Simulation summary

crystal; symmetry; case; functional; remark; result
WS2; -; recoiling W atom, 2H polytype, bonded to 6 S, 150-atom cell at 0 K, at r2SCAN+rVV10's lattice, kicked about 3° off [0001], 48° from pointing at a bonded neighbour, on a line that passes 0.2 Å from the S atom 4.7 Å ahead, one trajectory after a recoil of 15.7 eV; RPBE on r2SCAN geometries; "not checked against measurements; run without spin, though a magnetic state lies lower"; stored energy of the relaxed damage 8.22 eV
molybdenum disulfide; -; lattice Mo atom given an initial recoil energy, 2H polytype, bonded to 6 S, 150-atom cell at 0 K, at r2SCAN+rVV10's lattice, kicked about 3° off [-1010], 38° from pointing at a bonded neighbour, on a line that passes 1.5 Å from the S atom 1.9 Å ahead; r2SCAN molecular dynamics; "not checked against measurements; run without spin, though a magnetic state lies lower"; total formation energy of the relaxed defects left by a recoil of 42.8 eV 9.20 eV
MgO; Fm-3m; recoiling O atom, bonded to 6 Mg, 184-atom cell at 0 K, kicked about 3° off [211], 33° from pointing at a bonded neighbour, on a line that passes 1.1 Å from the Mg atom 1.8 Å ahead, one trajectory after a recoil of 42.8 eV; HSE06 on r2SCAN geometries; not checked against measurements; stored energy of the relaxed damage 9.73 eV
aluminum fluoride; -; lattice F atom given an initial recoil energy, α-AlF3 structure, bonded to 2 Al, 176-atom cell at 0 K, kicked about 3° off the line of one of its bonds, towards that neighbour, 3° from pointing at a bonded neighbour, 124° from the c axis, on a line that passes 0.1 Å from the Al atom 1.8 Å ahead, one trajectory after a recoil of 56.3 eV; PBEsol on r2SCAN geometries; not checked against measurements; stored energy of the relaxed damage 5.26 eV
disilicon dinitride oxide; -; lattice Si atom given an initial recoil energy, sinoite structure, axes c < b < a, bonded to 3 N and 1 O, 200-atom cell at 0 K, kicked along [0.4 -1 0.14], 32° from pointing at a bonded neighbour, on a line that passes 0.5 Å from the Si atom 3.0 Å ahead, one trajectory after a recoil of 56.3 eV; r²SCAN; not checked against measurements; stored energy of the relaxed damage 4.91 eV
gallium nitride; P6_3mc; lattice Ga atom given an initial recoil energy, wurtzite structure, bonded to 4 N, 192-atom cell at 0 K, kicked along [-0.7 1 -0.3 0.12], 50° from pointing at a bonded neighbour, on a line that passes 0.8 Å from the Ga atom 3.1 Å ahead, one trajectory after a recoil of 35.7 eV; HSE06 on r2SCAN geometries; not checked against measurements; stored energy of the relaxed damage 11.77 eV
SiC; P63mc; recoiling C atom, 4H polytype, on one of the polytype's inequivalent sites, bonded to 4 Si, 192-atom cell at 0 K, kicked about 3° off [000-1], 3° from pointing at a bonded neighbour, on a line that passes 0.1 Å from the Si atom 1.9 Å ahead, one trajectory after a recoil of 97.2 eV; RPBE on r2SCAN geometries; "not checked against measurements; run without spin, though a magnetic state lies lower"; stored energy of the relaxed damage 16.60 eV
InGaAs2; -; recoiling In atom, CuAu-ordered zinc blende structure, bonded to 4 As, 144-atom cell at 0 K, kicked about 3° off [001], 50° from pointing at a bonded neighbour, on a line that passes 2.0 Å from the As atom 1.7 Å ahead, one trajectory after a recoil of 18.8 eV; PBEsol on r2SCAN geometries; not checked against measurements; stored energy of the relaxed damage 4.48 eV
BN; -; recoiling B atom, hexagonal BN structure, bonded to 3 N, 192-atom cell at 0 K, at r2SCAN+rVV10's lattice, kicked along [0.82 0.18 -1 0.92], 69° from pointing at a bonded neighbour, on a line that passes 0.7 Å from the B atom 4.3 Å ahead, one trajectory after a recoil of 35.7 eV; r²SCAN; "not checked against measurements; run without spin, though a magnetic state lies lower"; stored energy of the relaxed damage 15.69 eV
antimony telluride; -; lattice Sb atom given an initial recoil energy, tetradymite structure, bonded to 6 Te, 140-atom cell at 0 K, at r2SCAN+rVV10's lattice, kicked about 3° off [11-20], 43° from pointing at a bonded neighbour, on a line that passes 0.2 Å from the Sb atom 4.3 Å ahead, one trajectory after a recoil of 7.57 eV; PBEsol on r2SCAN geometries; not checked against measurements; stored energy of the relaxed damage 2.16 eV
silica; -; lattice Si atom given an initial recoil energy, α-quartz structure, bonded to 4 O, 180-atom cell at 0 K, kicked along [-0.06 -0.94 1 0.29], 48° from pointing at a bonded neighbour, on a line that passes 1.2 Å from the O atom 1.1 Å ahead, one trajectory after a recoil of 35.7 eV; RPBE on r2SCAN geometries; not checked against measurements; stored energy of the relaxed damage 11.72 eV
aluminum arsenide; F-43m; lattice Al atom given an initial recoil energy, bonded to 4 As, 144-atom cell at 0 K, kicked about 3° off [111], 3° from pointing at a bonded neighbour, on a line that passes 0.1 Å from the As atom 2.5 Å ahead, one trajectory after a recoil of 24.8 eV; HSE06 on r2SCAN geometries; not checked against measurements; stored energy of the relaxed damage 11.15 eV